First-principles data

With r²SCAN, we obtain for rhombohedral FeTlO3 (space group R-3) (remark: not the ground state) a ΔHf of -1.13 eV atom⁻¹.